Simulation summary

Crystal & Symmetry & System & Functional & Strain normal to the (0001) plane [%] \\
\hline
Sb$_{2}$STe$_{2}$ & P3m1 & biaxially strained by -2.4% in the (0001) plane & PBE+D3(BJ) & 2.613 \\
Pb$_{2}$TeS & R$\bar{3}$m & biaxially strained by +3% in the (0001) plane & PBE & -3.080 \\
1T-platinum(IV) selenide & - & biaxially strained by -3% in the (0001) plane & PBE+D3(BJ) & 4.710 \\
Ni$_{4}$AuCuSn$_{2}$ & R$\bar{3}$m & biaxially strained by +3% in the (0001) plane & PBEsol & -2.041 \\
K$_{5}$AgS$_{3}$ & P$\bar{6}$2m & biaxially strained by +0.5% in the (0001) plane & PBE & -0.011 \\
PdTe2 & P-3m1 & +1.6% biaxial strain in the (0001) plane & PBEsol & -1.805 \\
CuInP2Se6 & P-31c & +0.75% biaxial strain in the (0001) plane & PBE+D3(BJ) & -0.435 \\
RbNiCl$_{3}$ (rubidium nickel trichloride) & P6$_{3}$/mmc & biaxially strained by -1.5% in the (0001) plane & PBE & 0.414 \\